DFT results

La₄CoN [C2/m] by r2SCAN+rVV10 -> electronic DOS at the Fermi energy 0.73 per eV per atom